First-principles data

compound, symmetry, functional, permittivity at 633 nm (ε1), permittivity at 633 nm (ε2)
BaAg2SnTe4, I222, r2SCAN+rVV10, 13, 3.8
ScPS, Pnma, r2SCAN, 15, 8.0
hexagonal MgNi₂Sn, "P6₃/mmc, hexagonal", r2SCAN, 2.7, 8.7
orthorhombic Y₃ScSe₄, "Cmmm, orthorhombic", r2SCAN, -4.9, 2.2
orthorhombic Rh₂Ir₃Pt₂, "Cmmm, orthorhombic", r2SCAN, -30, 35
trigonal InTiTe₂, "P3̄m1, trigonal", r2SCAN+rVV10, 9.0, 12
YPdAuIn, F-43m, r2SCAN, -11, 7.8
Li2ZnSn2, I41/amd, r2SCAN, 14, 24